r2SCAN run on BaIr2Sn2 (I4/mmm) finished: interband ε2 (0.5 eV) = 49, interband ε2 (0.75 eV) = 24, interband ε2 (1 eV) = 20, interband ε2 (1.25 eV) = 16, interband ε2 (1.5 eV) = 12, interband ε2 (2 eV) = 16
r2SCAN run on Ga2 Mg1 Pd2 Zn2 (R-3m) finished: interband ε2 (0.5 eV) = 25, interband ε2 (0.75 eV) = 18, interband ε2 (1 eV) = 19, interband ε2 (1.25 eV) = 21, interband ε2 (1.5 eV) = 22, interband ε2 (2 eV) = 21